First-principles data

F6 Fr2 In1 Na1 (Fm-3m), (110) facet, 6.4 Å thin film / PET-MAD-S 1.6 (machine-learned potential) / surface energy 0.38 J/m2
SrAuAs (P-6m2), (11-20) surface, 4.4 Å film / r2SCAN / surface energy 0.82 J/m2
Cu1 In1 Mg1 Te3 (Cm), (010) facet, 4.4 Å thin film / r2SCAN / surface energy 0.29 J/m2
Ca1 Ni1 Sb2 (P4/nmm), (100) facet, 8.6 Å thin film / LDA (remark: doubtful: it includes the strain energy of another functional's geometry) / surface energy 0.80 J/m2
Co1 S4 Ti2 (C2/m), (100) facet, 11.0 Å thin film / r2SCAN (remark: doubtful) / surface energy 2.12 J/m2
Ca1 Co1 Ga4 Ni2 (R-3m), (11-20) facet, 4.0 Å thin film / r2SCAN / surface energy 1.31 J/m2
SrPd2Sb (Pnma), (001) surface, 9.5 Å film / r2SCAN+SOC (remark: doubtful: it includes the strain energy of another functional's geometry) / surface energy 0.98 J/m2
NiCuTe (P4/nmm), (001) surface, 11.5 Å film / PBEsol / surface energy 0.55 J/m2
Cd3 S3 Te1 Zn1 (P3m1), (11-20) facet, 4.1 Å thin film / r2SCAN+SOC (remark: doubtful: it includes the strain energy of another functional's geometry) / surface energy 0.23 J/m2
Ag2 W5 (C2/m), (100) facet, 9.2 Å thin film / HSE12s (remark: doubtful: it includes the strain energy of another functional's geometry) / surface energy 1.42 J/m2
Ag1 Ni1 Zn4 (C2/m), (100) facet, 17.2 Å thin film / r2SCAN+rVV10 / surface energy 1.24 J/m2
La1 N1 Rh2 Si2 (I4/mmm), (100) facet, 6.0 Å thin film / SOGGA (remark: doubtful: it includes the strain energy of another functional's geometry) / surface energy 2.06 J/m2
IrPtTe6 (R-3), (11-20) surface, 13.1 Å film / r2SCAN / surface energy 0.49 J/m2
Ga1 Ti3 (Pmmn), (100) facet, 9.2 Å thin film / PET-OMat-S (machine-learned potential) / surface energy 1.66 J/m2
MgZn2S3 (Imm2), (010) surface, 5.8 Å film / SevenNet-l3i5 (machine-learned potential) / surface energy 0.45 J/m2
Cu2 In2 Sb1 (C2/m), (010) facet, 11.5 Å thin film / HSE06 (remark: doubtful: it includes the strain energy of another functional's geometry) / surface energy 0.63 J/m2
La4RuAu (C2/c), (010) surface, 12.7 Å film / r2SCAN+SOC (remark: doubtful: it includes the strain energy of another functional's geometry) / surface energy 0.62 J/m2
Hg1 Mg2 Te4 Zn1 (P3m1), (11-20) facet, 11.2 Å thin film / SG4 (remark: doubtful: it includes the strain energy of another functional's geometry) / surface energy 0.22 J/m2
Pd1 Pt1 Zn4 (C2/m), (110) facet, 13.4 Å thin film / r2SCAN+SOC (remark: doubtful: it includes the strain energy of another functional's geometry) / surface energy 1.35 J/m2
Al1 Pd2 Sb1 Zr2 (I-42d), (110) facet, 11.0 Å thin film / HISS+SOC (remark: doubtful: it includes the strain energy of another functional's geometry) / surface energy 1.91 J/m2
Cu1 Hf1 Pd1 Pt1 (I-4m2), (100) facet, 4.0 Å thin film / SOGGA (remark: doubtful: it includes the strain energy of another functional's geometry) / surface energy 2.36 J/m2
Mg4Ga2N (I41/amd), (110) surface, 6.0 Å film / LDA (remark: doubtful: it includes the strain energy of another functional's geometry) / surface energy 1.21 J/m2
Hf1 P2 Sc1 (R-3m), (10-10) facet, 5.3 Å thin film / PBEsol / surface energy 2.17 J/m2
N1 Ni2 Si2 Sr1 (I4/mmm), (100) facet, 7.6 Å thin film / PET-OMat-S (machine-learned potential) / surface energy 1.28 J/m2